Within transition-state theory on r2SCAN+rVV10, the etch step (*N)2(*NH)SiH + HF(g) → (*N)2SiHF···*NH2 (HF adding across the Si-N back bond (to *NH)) on β-Si3N4(0001) with 6.0 NH2 and 6.0 NH per nm² (1.50 nm² cell) (remark: this method missed its lab check on barriers; a higher saddle may lie on the way) is found to have a log10 of the rate of crossing the barrier in s⁻¹ (from the gas at 1 Torr, per free site, 250 °C) of -1.8, a log10 of the rate of crossing the barrier in s⁻¹ (from the gas at 1 Torr, per free site, 600 °C) of -0.1, a log10 of the rate constant of crossing the barrier in s⁻¹ (from the adsorbed state, 25 °C) of -7.9, a log10 of the rate constant of crossing the barrier in s⁻¹ (from the adsorbed state, 250 °C) of 0.8 and a log10 of the rate constant of crossing the barrier in s⁻¹ (from the adsorbed state, 600 °C) of 5.4.
An O atom (bonded to 4 In; 3.51 Å from the defect) at an O vacancy holding one H (charge -1; as H on metal; the missing O was bonded to 2 In and 1 Ga; nearest metals In at 2.0 Å, In at 2.0 Å, In at 3.4 Å, In at 3.4 Å and In at 3.5 Å) in amorphous In-Ga oxide (In:Ga = 3:1) was studied in LAK on r2SCAN geometries (remark: such values missed their lab check; a learned potential made the glass; metals trap two of the electrons, and in HSE06 such forms are almost never as stable as charge +1), where its quadrupole coupling C_Q of ¹⁷O equals 1.12 MHz.
CH3CHCH* → CH3CHC* + H* on Co(0001) was studied in RPBE//rev-vdW-DF2 (remark: not checked against measurements), where its reaction energy (each species adsorbed separately) equals -0.27 eV.
the surface reaction cyclo[C(CHC)CHCHCHCH](a) → CHCHCHC(CH)CHC(a) on the Rh(111) facet was studied in harmonic transition-state theory on optB88-vdW//rev-vdW-DF2 (remark: the same calculation in rev-vdW-DF2 missed its lab check on barriers), where its log10 of the forward rate constant in s⁻¹ (200 °C) equals -0.1, its log10 of the forward rate constant in s⁻¹ (300 °C) equals 2.2, its log10 of the forward rate constant in s⁻¹ (400 °C) equals 3.8 and its log10 of the backward rate constant in s⁻¹ (300 °C) equals 7.7.